Computed values

Task: estimate the r2SCAN result for the Si-Sn pair (SiHf–SnHf) in monoclinic HfO2 (P21/c) (charge -2, C1 symmetry, local vibrational mode: the 3rd highest of 3) (remark: its lab check passed, but had no case like this; the structure may be metastable in r2SCAN; may lie within the host's longitudinal optical band).
Answer: Δω_harm (²⁸Si→³⁰Si at defect Si) -6.7 cm⁻¹

Task: estimate the r2SCAN+rVV10 result for a 4-layer stack of H-MoTe2 in AbA CaC AbA BcB stacking (stacking notation starts at the bottom, capitals mark anions) (remark: not checked against measurements).
Answer: binding energy per pair of adjacent layers 21.57 meV Å⁻², electrostatic potential of the top vacuum region relative to the bottom one -53.3 mV and out-of-plane dipole moment per unit area P_2D (positive upward) -0.472 pC/m

Task: estimate the LAK on r2SCAN geometries result for As-site-doped InAs (F-43m) with 2.8×10²⁰ Te atoms per cm³ (1.56% of that sublattice) (ordered neutral dopants, r2SCAN+rVV10 lattice parameters of the pristine host, spin-orbit coupling neglected) (remark: not checked against measurements; the sampled k-points may miss some valleys).
Answer: Fermi energy above the conduction band edge for jellium doping of the pure host to the same electron density 1.072 eV

Q: What does r2SCAN+rVV10 give for one NO molecule in densified a-SiO2 (static structure, most stable location in one simulation box, center-to-nearest-atom distance in undisturbed glass: 2.58 Å, shortest contact: N···O 2.68 Å) (remark: the glass is a bond-switching model; the search can miss sites where the gas takes an electron or reacts)?
A: The net molecular charge (Bader) is -0.03 e, the fraction of the gas-phase spin moment remaining localized on the molecule is 0.97, the intramolecular bond length is 1.166 Å, the max. atomic displ. (host atoms) is 0.19 Å and the distortion energy of the glass matrix is 0.06 eV.

Q: What does RPBE on rescaled r2SCAN geometries give for a free-standing 1.75 nm thick (100) film of CoSi (P213) (32 atomic layers, both faces Co/Si-terminated and cut 0.87 Å above the next Co/Si layer) (remark: functionals differ widely on its moments)?
A: The N(E_F) is 0.465 states/(eV atom).

Q: What does PBE0-D3(BJ)//ωB97X-D3(BJ) give for the gas-phase ligand exchange AlF3 + AlH(CH3)2 → AlHF2 + Al(CH3)2F (remark: not checked against measurements)?
A: The ΔH_r(T = 298 K) is -31.5 kJ mol⁻¹.

Q: What does RPBE//rev-vdW-DF2 give for the reaction Ti(N(CH3)2)3(NH2)(Cp)* → Ti(N(CH3)2)2(NH2)(Cp)* + N(CH3)2* on N/Ti-terminated TiN(100) (remark: the top lies below the separated reactants or products)?
A: The activation energy (E_a) relative to the adsorbed reactant state is -0.22 eV.

Q: What does rev-vdW-DF2//r2SCAN+rVV10 give for the reaction Cl* → Cl(g) (desorption of a radical) at a surface C atom at a step's edge on 4H-polytype SiC, (0001) surface with bilayer steps, remaining dangling bonds terminated by H (neighbouring C atom carrying H, lateral cell area 2.62 nm²) (remark: not checked against measurements)?
A: The energy change on desorption is 3.31 eV.

Q: What does r2SCAN give for an O atom (bonded to 4 In; 3.08 Å from the defect) at interstitial H (charge -1; as H on metal; nearest metals Zn at 1.8 Å, In at 1.9 Å, Zn at 2.5 Å, In at 2.7 Å and Ga at 3.3 Å) in amorphous InGaZnO_x (In/Ga/Zn molar ratio 3/1/2) (remark: not checked against measurements; a learned potential made the glass; usually not the lowest form at this charge; includes a lasting rearrangement of the glass; without the cell's charged background, about 0.2 eV higher per unit of positive charge; with the core hole its sign may differ)?
A: The initial-state O 1s core-level shift (CLS) from the mean O binding energy in the defect-free film is -0.23 eV and the O 1s binding energy shift without final-state effects, relative to the same atom in the absence of the defect is -0.01 eV.

Task: estimate the HSE06 on r2SCAN geometries result for an O atom (bonded to 3 In; 3.12 Å from the defect) at interstitial H (charge -1; as a hydroxyl; nearest metals Ga at 2.4 Å, In at 2.6 Å, Ga at 2.7 Å, Zn at 2.8 Å and In at 3.3 Å) in amorphous-phase InGaZnO4 (remark: such values missed their lab check; a learned potential made the glass; it may ionize in a larger cell; metals trap two of the electrons, and in HSE06 such forms are almost never as stable as charge +1).
Answer: ¹⁷O C_Q 5.60 MHz

Task: estimate the HSE06 result for monoclinic (P21/c) Hf0.25Zr0.75O2 with Ge on 6.25% of the cation sites (stress-free, one quasi-random Zr23Hf7Ge2O64 cell) (remark: not checked against measurements).
Answer: calculated electronic band gap (counting any defect levels) 5.32 eV

Q: What does r2SCAN+rVV10 give for the reaction OH* + CF3COOH → O2CCF3* + H2O on amorphous Al2O3 with 7.2 OH/nm² (slab cell with a surface area of 1.11 nm²) (remark: not checked against measurements; one patch of a glass that a learned potential made; the slab has a lower form)?
A: The reaction energy to the adsorbed products, relative to the separated reactants is -1.42 eV, the overall energy change of reaction from isolated reactants to isolated products is 0.01 eV and the byproduct desorption energy, E_des is 1.43 eV.